DFT results

reaction MoF6(g) + SiH2I2(g) → Mo(s) + SiF4(g) + 2 HF(g) + 2 I(g)
functional: ωB97M(2) with measured sublimation enthalpies
remark: the same calculation in ωB97M-V missed its lab check
ΔH_298K for the reaction: -2.00 eV

reaction Rh(EtCp)(chd)(g) + 39/4 O2(g) → Rh(s) + C6H6(g) + 7 CO2(g) + 11/2 H2O(g), chd: 1,3-cyclohexadiene
functional: ωB97M(2) with measured sublimation enthalpies
remark: the same calculation in ωB97M-V missed its lab check
ΔH_298K for the reaction: -42.26 eV

reaction 3 Rh(CH2CHCH2)(CO)2(g) + 8 SiH2I2(g) → Rh3Si4(s) + 4 SiI4(g) + 3 CH3CHCH2(g) + 6 CO(g) + 13/2 H2(g)
functional: CCSD(T) with measured sublimation enthalpies and rev-vdW-DF2's formation energy of the solid
ΔH_298K for the reaction: -6.06 eV

reaction Ru(EtCp)(dmpd)(g) + 4 CH3CH2OH(g) → Ru(s) + 4 CH3CHO(g) + 7 C2H4(g), dmpd: 2,4-dimethylpentadienyl
functional: ωB97M(2) with measured sublimation enthalpies
remark: the same calculation in ωB97M-V missed its lab check
ΔH_298K for the reaction: 5.97 eV

reaction IrH(PF3)4(g) + 1/16 chd(g) → Ir(s) + 4 PF3(g) + 3/8 CH4(g), chd: 1,3-cyclohexadiene
functional: ωB97M-V with measured sublimation enthalpies
remark: this method missed its lab check
ΔH_298K for the reaction: 1.99 eV

overall reaction MoBr4(g) + 8 SiH3Cl(g) = MoSi2(s) + 2 SiBr2(g) + 4 SiCl2(g) + 12 H2(g)
functional: CCSD(T) with measured sublimation enthalpies and rev-vdW-DF2's formation energy of the solid
ΔH_298K for the reaction: 3.70 eV

the reaction 2 Ni(CH2CHCH2)Cp(g) + SiCl4(g) + 4 H2(g) → Ni2Si(s) + 2 CpH(g) + 2 CH3CHCH2(g) + 4 HCl(g)
functional: ωB97M-V with measured sublimation enthalpies and rev-vdW-DF2's formation energy of the solid
remark: this method missed its lab check
ΔH_298K for the reaction: -1.73 eV

reaction TaF5(g) + 5 AlCl3(g) + 5/2 H2(g) → Ta(s) + 5 AlCl2F(g) + 5 HCl(g)
functional: CCSD(T) with measured sublimation enthalpies
ΔH_298K for the reaction: 3.81 eV

the reaction Nb(N(CH3)2)5(g) + 2 SiHCl3(g) → NbSi2(s) + 5 CH3NCH2(g) + 1/2 H2(g) + 6 HCl(g)
functional: ωB97M-V with measured sublimation enthalpies and rev-vdW-DF2's formation energy of the solid
remark: this method missed its lab check
ΔH_298K for the reaction: 7.99 eV

reaction CoH(PF3)4(g) + AlH3(N(CH3)3)(g) → CoAl(s) + N(CH3)3(g) + 4 PF3(g) + 2 H2(g)
functional: ωB97M-V with measured sublimation enthalpies and rev-vdW-DF2's formation energy of the solid
remark: this method missed its lab check
ΔH_298K for the reaction: -0.24 eV

the reaction Ni(Me-amd)2(g) + 5 AlH3(N(CH3)3)(g) → NiAl3(s) + 2 AlH2(Me-amd)(g) + 5 N(CH3)3(g) + 11/2 H2(g), Me-amd: N,N'-dimethylacetamidinate
functional: ωB97M-V with measured sublimation enthalpies and rev-vdW-DF2's formation energy of the solid
remark: this method missed its lab check
ΔH_298K for the reaction: -3.59 eV

reaction 13/3 Al(CH3)3(g) + TiF4(g) → Al3Ti(s) + 4/3 AlF3(g) + 13/2 C2H6(g)
functional: ωB97M-V with measured sublimation enthalpies and rev-vdW-DF2's formation energy of the solid
remark: this method missed its lab check
ΔH_298K for the reaction: -4.55 eV